Simulation summary

* transfer of the cyclo[C(CH2)CHCHCHCH] ligand from Ir(cyclo[C(CH2)CHCHCHCH])(chd)* to the Ir(111) surface, leaving Ir(chd)*, chd: 1,3-cyclohexadiene: harmonic transition-state theory on r2SCAN+rVV10//rev-vdW-DF2 (remark: the same calculation in rev-vdW-DF2 missed its lab check on barriers) log10 of the forward rate constant in s⁻¹ (200 °C) 9.9, log10 of the forward rate constant in s⁻¹ (300 °C) 10.5, log10 of the forward rate constant in s⁻¹ (400 °C) 11.0, log10 of the backward rate constant in s⁻¹ (300 °C, per site at unit coverages) 3.3
* loss of one H atom from adsorbed CH2CH(C)O to the Mo(111) surface, leaving CHCH(C)O* and H*: harmonic transition-state theory on optB88-vdW//rev-vdW-DF2 (remark: the same calculation in rev-vdW-DF2 missed its lab check on barriers) log10 of the forward rate constant in s⁻¹ (200 °C) 6.4, log10 of the forward rate constant in s⁻¹ (300 °C) 7.5, log10 of the forward rate constant in s⁻¹ (400 °C) 8.3, log10 of the backward rate constant in s⁻¹ (300 °C, per site at unit coverages) 3.3
* decomposition of adsorbed Si(CH3)(OC(CF3)(CHC(CF3)(O))) to adsorbed SiOC(CF3)(CHC(CF3)(O)) and adsorbed CH3 on Ru(0001): harmonic transition-state theory on rev-vdW-DF2 (remark: this method missed its lab check on barriers) log10 of the forward rate constant in s⁻¹ (200 °C) 1.3, log10 of the forward rate constant in s⁻¹ (300 °C) 3.3, log10 of the forward rate constant in s⁻¹ (400 °C) 4.6, log10 of the backward rate constant in s⁻¹ (300 °C, per site at unit coverages) 5.8
* loss of one H atom from adsorbed CHCHC to the Rh(211) surface, leaving CCHC* and H*: harmonic transition-state theory on rev-vdW-DF2 (remark: this method missed its lab check on barriers) log10 of the forward rate constant in s⁻¹ (200 °C) 4.5, log10 of the forward rate constant in s⁻¹ (300 °C) 6.1, log10 of the forward rate constant in s⁻¹ (400 °C) 7.2, log10 of the backward rate constant in s⁻¹ (300 °C, per site at unit coverages) 7.7
* surface reaction SiClOH_ads → SiOH_ads + Cl_ads on tetragonal MoSi2(110) terminated by both Mo and Si atoms: harmonic transition-state theory on RPBE//rev-vdW-DF2 log10 of the forward rate constant in s⁻¹ (200 °C) 10.7, log10 of the forward rate constant in s⁻¹ (300 °C) 11.0, log10 of the forward rate constant in s⁻¹ (400 °C) 11.2, log10 of the backward rate constant in s⁻¹ (300 °C, per site at unit coverages) 9.7
* loss of one H atom from adsorbed CHCHC(CHC)CHC to the Ni(111) surface, leaving CCHC(CHC)CHC* and H*: harmonic transition-state theory on optB88-vdW//rev-vdW-DF2 (remark: the same calculation in rev-vdW-DF2 missed its lab check on barriers) log10 of the forward rate constant in s⁻¹ (200 °C) 7.4, log10 of the forward rate constant in s⁻¹ (300 °C) 8.5, log10 of the forward rate constant in s⁻¹ (400 °C) 9.2, log10 of the backward rate constant in s⁻¹ (300 °C, per site at unit coverages) 7.9
* the reaction WOCl4* + Al* → WOCl3* + AlCl* on W(110): harmonic transition-state theory on rev-vdW-DF2 (remark: this method missed its lab check on barriers; the barrier may be too low, as DFT didn't follow the whole path) log10 of the forward rate constant in s⁻¹ (200 °C, per site at unit coverages) 11.4, log10 of the forward rate constant in s⁻¹ (300 °C, per site at unit coverages) 11.7, log10 of the forward rate constant in s⁻¹ (400 °C, per site at unit coverages) 11.9, log10 of the backward rate constant in s⁻¹ (300 °C, per site at unit coverages) 1.7
* reaction Zr(N(CH3)2)2* → Zr(N(CH3)2)* + N(CH3)2* on Si-terminated ZrSi2(021) (axes c < a < b): harmonic transition-state theory on r2SCAN+rVV10//rev-vdW-DF2 (remark: the same calculation in rev-vdW-DF2 missed its lab check on barriers) log10 of the forward rate constant in s⁻¹ (200 °C) 2.6, log10 of the forward rate constant in s⁻¹ (300 °C) 4.5, log10 of the forward rate constant in s⁻¹ (400 °C) 5.8, log10 of the backward rate constant in s⁻¹ (300 °C, per site at unit coverages) 0.6
* IrF5_ad → IrF4_ad + F_ad on IrSi (011) (Si-terminated, axes b < a < c): harmonic transition-state theory on optB88-vdW//rev-vdW-DF2 (remark: the same calculation in rev-vdW-DF2 missed its lab check on barriers) log10 of the forward rate constant in s⁻¹ (200 °C) 11.3, log10 of the forward rate constant in s⁻¹ (300 °C) 11.6, log10 of the forward rate constant in s⁻¹ (400 °C) 11.8, log10 of the backward rate constant in s⁻¹ (300 °C, per site at unit coverages) -5.8
* the reaction CH2C* → CH2* + C* on Al-terminated RuAl(100): harmonic transition-state theory on r2SCAN+rVV10//rev-vdW-DF2 (remark: the same calculation in rev-vdW-DF2 missed its lab check on barriers) log10 of the forward rate constant in s⁻¹ (200 °C) -6.9, log10 of the forward rate constant in s⁻¹ (300 °C) -3.4, log10 of the forward rate constant in s⁻¹ (400 °C) -1.0, log10 of the backward rate constant in s⁻¹ (300 °C, per site at unit coverages) 3.2
* the reaction Al(C2H5)3Cl* → Al(C2H5)3* + Cl* on Al/Sc-terminated Al3Sc(111): harmonic transition-state theory on r2SCAN+rVV10//rev-vdW-DF2 (remark: the same calculation in rev-vdW-DF2 missed its lab check on barriers; the barrier may be too low, as DFT didn't follow the whole path) log10 of the forward rate constant in s⁻¹ (200 °C) 10.6, log10 of the forward rate constant in s⁻¹ (300 °C) 10.9, log10 of the forward rate constant in s⁻¹ (400 °C) 11.1, log10 of the backward rate constant in s⁻¹ (300 °C, per site at unit coverages) 6.8
* reaction Ti(CH3CH(CH3)O)3N* + H* → Ti(CH3CH(CH3)O)2N* + CH3CH(CH3)OH* on N/Ti-terminated TiN(100): harmonic transition-state theory on RPBE//rev-vdW-DF2 (remark: the saddle is only one stage's, and another may be higher; DFT didn't follow the whole path) log10 of the forward rate constant in s⁻¹ (200 °C, per site at unit coverages) 0.8, log10 of the forward rate constant in s⁻¹ (300 °C, per site at unit coverages) 2.9, log10 of the forward rate constant in s⁻¹ (400 °C, per site at unit coverages) 4.4, log10 of the backward rate constant in s⁻¹ (300 °C, per site at unit coverages) 6.4
* reaction Cu(dmap)* + O* → Cu(CH3N(CH3)CH2C(CH3)O)* + OH* on Cu(111), dmap: 1-dimethylamino-2-propoxide: harmonic transition-state theory on r2SCAN+rVV10//rev-vdW-DF2 (remark: the same calculation in rev-vdW-DF2 missed its lab check on barriers) log10 of the forward rate constant in s⁻¹ (200 °C, per site at unit coverages) 2.0, log10 of the forward rate constant in s⁻¹ (300 °C, per site at unit coverages) 4.0, log10 of the forward rate constant in s⁻¹ (400 °C, per site at unit coverages) 5.4, log10 of the backward rate constant in s⁻¹ (300 °C, per site at unit coverages) 1.3
* SiBr3CH3(a) → SiBr2CH3(a) + Br(a) on the Si-terminated (10-12) face of NbSi2: harmonic transition-state theory on r2SCAN+rVV10//rev-vdW-DF2 (remark: the same calculation in rev-vdW-DF2 missed its lab check on barriers; the surface itself rearranges) log10 of the forward rate constant in s⁻¹ (200 °C) 9.2, log10 of the forward rate constant in s⁻¹ (300 °C) 9.8, log10 of the forward rate constant in s⁻¹ (400 °C) 10.2, log10 of the backward rate constant in s⁻¹ (300 °C, per site at unit coverages) -1.1, log10 of the reaction probability per collision from the gas (300 °C) -3.1
* the reaction AlCl3F* → AlCl3* + F* on Al/Rh-terminated RhAl(110): harmonic transition-state theory on RPBE//rev-vdW-DF2 (remark: only an estimate, as no saddle converged) log10 of the forward rate constant in s⁻¹ (200 °C) -1.7, log10 of the forward rate constant in s⁻¹ (300 °C) 0.9, log10 of the forward rate constant in s⁻¹ (400 °C) 2.7, log10 of the backward rate constant in s⁻¹ (300 °C, per site at unit coverages) 3.4
* reaction SiH4* + Cl* → SiH3* + HCl* on Si-terminated C54-TiSi2(111): harmonic transition-state theory on RPBE//rev-vdW-DF2 (remark: a pose with a barely broken bond is lower) log10 of the forward rate constant in s⁻¹ (200 °C, per site at unit coverages) -1.7, log10 of the forward rate constant in s⁻¹ (300 °C, per site at unit coverages) 0.4, log10 of the forward rate constant in s⁻¹ (400 °C, per site at unit coverages) 1.9
* loss of one H atom from adsorbed CHCHCHCHC to the Co(0001) surface, leaving CCHCHCHC* and H*: harmonic transition-state theory on rev-vdW-DF2 (remark: this method missed its lab check on barriers) log10 of the forward rate constant in s⁻¹ (200 °C) 11.5, log10 of the forward rate constant in s⁻¹ (300 °C) 11.9, log10 of the forward rate constant in s⁻¹ (400 °C) 12.1, log10 of the backward rate constant in s⁻¹ (300 °C, per site at unit coverages) 8.0
* the reaction Ta(NH2)Br* + H* → Ta(NH2)* + HBr* on N-terminated ε-TaN(10-11): harmonic transition-state theory on r2SCAN+rVV10//rev-vdW-DF2 (remark: the same calculation in rev-vdW-DF2 missed its lab check on barriers; probably too high; no saddle, and the path may rise further) log10 of the forward rate constant in s⁻¹ (200 °C, per site at unit coverages) -23.3, log10 of the forward rate constant in s⁻¹ (300 °C, per site at unit coverages) -16.6, log10 of the forward rate constant in s⁻¹ (400 °C, per site at unit coverages) -11.9, log10 of the backward rate constant in s⁻¹ (300 °C, per site at unit coverages) 9.7
* decomposition of chemisorbed or physisorbed CH3CCHC to surface-bound CH2CCHC and H on Co/Si-terminated CoSi2(110): harmonic transition-state theory on rev-vdW-DF2 (remark: this method missed its lab check on barriers) log10 of the forward rate constant in s⁻¹ (200 °C) 8.4, log10 of the forward rate constant in s⁻¹ (300 °C) 9.1, log10 of the forward rate constant in s⁻¹ (400 °C) 9.6, log10 of the backward rate constant in s⁻¹ (300 °C, per site at unit coverages) 10.6
* decomposition of chemisorbed or physisorbed AlH(CH3)2Cl to surface-bound Al(CH3)2Cl and H on Al/Ni-terminated NiAl(110): harmonic transition-state theory on optB88-vdW//rev-vdW-DF2 (remark: the same calculation in rev-vdW-DF2 missed its lab check on barriers; the saddle is mainly another motion than the bond's breaking) log10 of the forward rate constant in s⁻¹ (200 °C) 11.7, log10 of the forward rate constant in s⁻¹ (300 °C) 11.9, log10 of the forward rate constant in s⁻¹ (400 °C) 12.0, log10 of the backward rate constant in s⁻¹ (300 °C, per site at unit coverages) 7.4
* the reaction cyclo[CH2CH2CH2CH2CH]* → cyclo[CH2CH2CH2CHCH]* + H* on Si-terminated NiSi2(111): harmonic transition-state theory on optB88-vdW//rev-vdW-DF2 (remark: the same calculation in rev-vdW-DF2 missed its lab check on barriers) log10 of the forward rate constant in s⁻¹ (200 °C) -1.3, log10 of the forward rate constant in s⁻¹ (300 °C) 1.2, log10 of the forward rate constant in s⁻¹ (400 °C) 3.0, log10 of the backward rate constant in s⁻¹ (300 °C, per site at unit coverages) 4.2